normal In-O bond near the interface of a-HfO2 on a-In2O3, 0.5 Å into the amorphous In2O3 from interface 1, total charge 0, reaction: among the atoms of In-O + H2, a step that breaks In-O, In-O, In-O, In-O, In-O, In-O and H-H and forms In-O, In-O, In-O, In-H, In-H, In-O, In-O, In-O and O-H by HSE06 (remark: one path at one site in one model; may include a change elsewhere in the stack; not checked against measurements) → EIS relative to neutral site + H2(g) 1.14 eV, energy change from the isolated neutral site and gaseous H2 to the final state 0.29 eV
a-InGaZnO (In:Ga:Zn = 5:1:3), O atom (bonded to 2 In and 2 Zn; 3.03 Å from the defect) at an O vacancy holding one H (charge +1; as H on metal; the missing O was bonded to 3 In and 1 Zn; nearest metals Zn at 1.8 Å, In at 2.2 Å, In at 2.3 Å, In at 2.5 Å and In at 3.6 Å) by r2SCAN (remark: such values missed their lab check; a learned potential made the glass; the sign means little, as η is near 1) → ¹⁷O quadrupole coupling C_Q (eQV_zz/h) -2.28 MHz, quadrupolar asymmetry 0.95
alpha-quartz SiO2 [P3221], Fe on Si's site, net spin 5 μB at charge -1 and 4 μB at charge -2 by r2SCAN (remark: this method missed its lab check) → trap level Et − Ev (-/2-) 6.46 eV, trap depth Ec − Et (-/2-) 0.15 eV
low-density a-InGaZnO4 (ρ = 5.53 g/cm³), O atom (neighbours Ga at 1.83 Å (which has 4 O), In at 2.19 Å (6 O), In at 2.21 Å (6 O)), quenched structure 3 without defects, reorganized into a lower-energy form, spectrum broadened by 1 eV, energy scale aligned using the measured ZnO peak by r2SCAN with half a core hole (remark: such values missed their lab check; a learned potential made the glass) → X-ray absorption onset E_onset at the O K edge (0.25 Mb criterion) 531.34 eV, center of mass of the O K-edge XAS spectrum between 528 and 548 eV 538.44 eV, O K-edge NEXAFS peak position (1st of 2) 533.9 eV, absorption peak position E_peak at the O K edge (peak 2 of 2) 539.0 eV
elementary step SiHCH3* → CH3* + SiH* on Si-terminated PtSi(011) (b < a < c setting) by optB88-vdW//rev-vdW-DF2 (remark: not checked against measurements) → ΔEr (each adsorbed species calculated separately) -0.45 eV
gas-phase dissociative electron attachment e⁻ + BCl2(OPh) → BCl(OPh) + Cl⁻ by ωB97M-V//ωB97X-D3(BJ) (remark: not checked against measurements) → thermodynamic energy threshold E_thr at 0 K 1.66 eV
polar orthorhombic (Pca21) ZrO2 with Sc on 3.12% of the cation sites and Ta on 3.12% of the cation sites, stress-free, one quasi-random Zr30ScTaO64 cell by r2SCAN+rVV10 → effective coordination number of Sc 6.7, mean bond length around Sc 2.164 Å, effective coordination number of Zr 6.7, mean bond length around Zr 2.145 Å, effective coordination number of Ta 6.6, mean bond length around Ta 2.045 Å
the gas-phase ion-pair formation e⁻ + SiH3(OiPr) → SiH2(OiPr)⁺ + H⁻ + e⁻ by r2SCAN-D4//ωB97X-D3(BJ) (remark: not checked against measurements) → thermodynamic energy threshold E_thr at 0 K 9.95 eV
corundum (alumina), interstitial H neighboring a missing O atom, charge +1, C2 symmetry, local vibrational mode: the highest of 3 by PBEsol at r2SCAN's lattice (remark: the H fills the vacancy) → ν_harm 1259 cm^-1
F-covered TiN(100) surface with N/Ti termination (atomic F adlayer), cell cross-section 1.07 nm^2 by r2SCAN+rVV10//rev-vdW-DF2 (remark: not checked against measurements) → ΔEf per adsorbate at 0.9 nm^-2 vs. F2(g), mean -4.68 eV, ΔEf per adsorbate at 3.7 nm^-2 vs. F2(g), mean -4.59 eV, ΔEf per adsorbate at 5.6 nm^-2 vs. F2(g), mean -4.51 eV, ΔEf per adsorbate at 7.5 nm^-2 vs. F2(g), mean -4.43 eV, ΔEf per adsorbate at 9.3 nm^-2 vs. F2(g), mean -4.36 eV, ΔEf per adsorbate at 11.2 nm^-2 vs. F2(g), mean -4.33 eV
zinc-blende GaAs [F-43m], Br on As's site, charge +2, no free-carrier scattering, 1e20 defects/cm³ by r2SCAN + T-matrix and Boltzmann transport (remark: this method missed its lab check on dopants that give free carriers; the defect's scattering is probably a little low) → lattice thermal conductivity at 300 K with a boundary scattering length of 20 nm 5.57 W/m-K, lattice thermal conductivity at 300 K with a boundary scattering length of 100 nm 10.4 W/m-K, lattice thermal conductivity at 300 K with a boundary scattering length of 1000 nm 17.2 W/m-K
amorphous Ga2O3, Ga atom (neighbours O at 1.85, 1.85, 1.86 and 1.89 Å; nearest metal Ga at 3.02 Å; 4.64 Å from the defect) at an O vacancy holding one H (charge 0; as H on metal; the missing O was bonded to 3 Ga; nearest metals Ga at 1.8 Å, Ga at 2.0 Å, Ga at 2.1 Å, Ga at 3.2 Å and Ga at 3.4 Å) by LAK on r2SCAN geometries (remark: a learned potential made the glass; this form is never the stable one in HSE06) → integrated s spin density within the atom's PAW sphere 0.002 electrons, p-projected spin density integrated over the atomic PAW sphere 0.003 electrons, d-orbital spin population in the atom's PAW sphere 0.001 electrons
BN* + * → B* + N* on Mo(321), with * a surface site by RPBE//rev-vdW-DF2 → activation energy from the adsorbed reactant 1.52 eV
a-InGaZnO (In:Ga:Zn = 5:1:6), O atom (neighbours Zn at 1.94 Å (which has 3 O), In at 2.09 Å (6 O), In at 2.16 Å (6 O); 3.1 Å from the defect) at an O vacancy (charge 0; the missing O was bonded to 1 In, 1 Ga and 1 Zn; nearest metals Zn at 1.5 Å, Ga at 1.7 Å, In at 2.7 Å, Zn at 3.2 Å and Zn at 3.4 Å), 1 eV line broadening, absolute energy scale set by the measured peak of ZnO by r2SCAN with half a core hole (remark: such values missed their lab check; a learned potential made the glass; it may ionize in a larger cell) → X-ray absorption onset E_onset at the O K edge (0.25 Mb criterion) 531.15 eV, center of mass of the O K-edge XAS spectrum between 528 and 548 eV 538.34 eV, O K-edge NEXAFS peak position (1st of 4) 532.8 eV, absorption peak position E_peak at the O K edge (peak 2 of 4) 534.3 eV, O K-edge absorption peak energy (3rd of 4 peaks) 538.1 eV, X-ray absorption peak energy Ep (O K edge, 4th of 4 peaks) 544.0 eV
native oxide of molybdenum, modeled as amorphous MoO3 with 4.1 OH per nm², reaction butanal → butanal* (bound by its C and its O), simulation cell cross-section 1.46 nm² by optB88-vdW//r2SCAN+rVV10 (remark: r2SCAN+rVV10 missed its lab check on barriers; a lower path may exist; one patch of a glass that a learned potential made) → surface reaction barrier starting from the adsorbed state 1.10 eV, transition-state level, with the zero of energy at the separated reactants -0.05 eV
Ir(111) (clean surface), F atom (bonded to C; one of 6 alike) of intact adsorbed hexafluorobutadiene, surface coverage 0.98 nm⁻² by RPBE ΔSCF on r2SCAN+rVV10 geometries (remark: its lab check passed, but had no case like this) → EB(F 1s) (EF = 0, calibrated to one experimental line) 685.23 eV
YIrGe2 [Immm], r2SCAN structure, axes a < b < c by HSE06 + Boltzmann transport with a constant mean free path (remark: not checked against measurements) → Δρ⊥/ρ0 (orbital, averaged over three axes, Bλ = 100 T·nm) 2.1 %, Δρ⊥/ρ0 (orbital, averaged over three axes, Bλ = 1000 T·nm) 47 %, longitudinal Lorentz-force magnetoresistance Δρ/ρ0 (three-axis mean, B × mean free path = 100 T nm) 0.89 %, longitudinal Lorentz-force magnetoresistance Δρ/ρ0 (three-axis mean, B × mean free path = 1000 T nm) 17 %
F⁻-induced Ge–N scission under aqueous conditions in the Ge(OH)3-NH2 cluster model of an oxidized germanium nitride surface, with 3 extra explicit water molecules and 1 M etchant, via an associative route by ωB97M-V/SMD//B3LYP-D4 (remark: this method missed its lab check) → ΔG of the reactant complex vs. separated reactants (25 °C) 20.4 kJ mol⁻¹, activation free energy from the separated reactants to the first transition state (Ge–F bond formation) at 25 °C 29.6 kJ mol⁻¹, G(first intermediate, adduct) − G(separated reactants) at 25 °C 12.5 kJ mol⁻¹, G_rel of the 2nd TS (H transfer, 25 °C, reference: reactants at infinite separation) 38.4 kJ mol⁻¹, free energy of intermediate 2 (an adduct) with respect to the isolated reactants at 25 °C 29.9 kJ mol⁻¹, free energy of the H-transfer transition state TS3 relative to the isolated reactants at 25 °C 31.4 kJ mol⁻¹
aqueous conversion of [WO2F(OH)2(H2O)]⁻ (distorted octahedral, singlet) to [WO3F]⁻ (tetrahedral, singlet), any H2O consumed or released counted as liquid water by r2SCAN-D4/SMD//B3LYP-D4 with no outer waters (remark: not checked against measurements) → ΔG⦵ at 25 °C 7.2 kJ mol⁻¹
polar Pca2₁ phase of HfO2 with 18.8 cat.% Ce, zero stress, single Hf26Ce6O64 SQS cell, homogeneous polarization switching with polar and spacer layers interchanged by LDA (remark: not checked against measurements) → energy of the switched state relative to the initial state, with the dopant sites unchanged 1.9 meV per formula unit, spontaneous polarization Ps (half the switched charge along c) 47.1 μC/cm²
the reaction CH3CH* → CH3* + CH* on Rh(211) by r2SCAN+rVV10//rev-vdW-DF2 (remark: the same calculation in rev-vdW-DF2 missed its lab check; the slab's lower magnetic state isn't used) → activation energy from the adsorbed reactant 0.85 eV
gaseous ZnH(SiMe3) by PBE0-D3(BJ) → central-atom-to-ligand Zn-H distance 1.550 Å, central-atom-to-ligand Zn-Si distance 2.376 Å, intrinsic atomic orbital (IAO) charge of the central Zn atom 0.95 e, Bader charge of the central Zn atom 0.44 e
Cu [Fm-3m], cleavage through a sheet of Be on Cu sites in the (111) plane, 4.52 Be per nm² or 1 per 4 primitive cells of the plane, neutral cell, cut between atomic planes 2.06 Å apart by RPBE on rescaled r2SCAN geometries (remark: the same calculation in r2SCAN missed its lab check) → change in relaxed cleavage energy per beryllium atom (energy of segregation from the crystal to the cleaved surface, negative means embrittlement) 0.19 eV, relative change in relaxed work of separation with respect to the pure crystal 5.8 %
gas-phase transition state en route from CrO2Cl2 and H2 to the addition product Cr(OH)2Cl2, reaction path with spin multiplicity 1 by ωB97X-D3(BJ) → modulus of the imaginary frequency ω‡ 1662 cm^-1, additional inter-reactant Cr–H bond distance 2.33 Å, order of the additional chromium-hydrogen bond between the two reacting species from Mayer analysis 0.18, Hirshfeld partial charge summed over the first reactant's atoms -0.10 e